Calculated properties

| compound | space group | system | theory | remark | result |
|---|---|---|---|---|---|
| ordered Ga0.25Al0.75P0.5As0.5 | #38 | -1.6% biaxial strain in the (010) plane | GFN1-xTB (tight binding) | - | total energy per atom referenced to zero strain 4.672 meV per atom; mean biaxial stress (tension positive) -2.171 GPa |
| ordered BaMgAl0.25Ga0.75 | #107 | +1.5% uniaxial strain along [110] | PET-OMat-S (machine-learned potential) | - | total energy per atom referenced to zero strain 0.902 meV per atom; applied uniaxial stress (σ > 0 for tension) 0.620 GPa |
| Au3Cu | Pm-3m | -2% biaxial strain in the (110) plane | EAM (force field) | - | total energy per atom referenced to zero strain 6.861 meV per atom; mean biaxial stress (tension positive) -3.279 GPa |
| Ag12CuAu | #65 | +0.5% uniaxial strain along [100] | EAM (force field) | - | total energy per atom referenced to zero strain 0.065 meV per atom; applied uniaxial stress (σ > 0 for tension) 0.250 GPa |
| famatinite Cu3SbS4 | I-42m | -1.6% uniaxial strain along [110] | PET-MAD-S 1.6 (machine-learned potential) | - | total energy per atom referenced to zero strain 1.254 meV per atom; applied uniaxial stress (σ > 0 for tension) -1.283 GPa |
| Cu3Al | #194 | -1.5% biaxial strain in the (10-10) plane | EAM (force field) | - | total energy per atom referenced to zero strain 5.079 meV per atom; mean biaxial stress (tension positive) -4.709 GPa |
| NiSbSn | #166 | -0.5% biaxial strain in the (0001) plane | PET-OMAD-S (machine-learned potential) | - | total energy per atom referenced to zero strain 0.203 meV per atom; mean biaxial stress (tension positive) -0.323 GPa |
| TiSi2O6 | #5 | +1.8% shear strain between [001] and [010] | MACE-MPA-0 (machine-learned potential) | - | total energy per atom referenced to zero strain 0.423 meV per atom; shear stress 0.492 GPa |
| tetragonal platinum monosulfide | - | +1.5% biaxial strain in the (001) plane | DFT (r2SCAN) | - | total energy per atom referenced to zero strain 4.380 meV per atom; mean biaxial stress (tension positive) 2.531 GPa |
| In2B2PAs3 | #8 | +1.5% biaxial strain in the (010) plane | GAM | - | total energy per atom referenced to zero strain 4.462 meV per atom; mean biaxial stress (tension positive) 2.383 GPa |
| FeZnPb2O6 | #146 | +3% uniaxial strain along [0001] | DFT-PBEsol | doubtful | total energy per atom referenced to zero strain 3.873 meV per atom; applied uniaxial stress (σ > 0 for tension) 3.571 GPa |
| Pt3AgCu4 | #25 | -3% uniaxial strain along [010], other dimensions held | DFT (r2SCAN) | doubtful | total energy per atom referenced to zero strain 8.549 meV per atom |
| AgCuCdSiTe4 | #82 | -0.8% biaxial strain in the (001) plane | DFT-PBEsol | - | total energy per atom referenced to zero strain 0.764 meV per atom; mean biaxial stress (tension positive) -0.432 GPa |
| copper zinc tin sulfide (Cu2ZnSnS4) | #121 | +0.75% uniaxial strain along [110] | DFT (r2SCAN) | - | total energy per atom referenced to zero strain 0.294 meV per atom; applied uniaxial stress (σ > 0 for tension) 0.693 GPa |
| Ga8Se5S3 | P3m1 | +2% biaxial strain in the (0001) plane, other dimensions held | PET-MAD-S 1.6+D3(BJ) (machine-learned potential) | - | total energy per atom referenced to zero strain 7.506 meV per atom; mean biaxial stress (tension positive) 2.463 GPa |
| UAu2 | #65 | +3% biaxial strain in the (001) plane | DFT-PBEsol | doubtful | total energy per atom referenced to zero strain 31.04 meV per atom |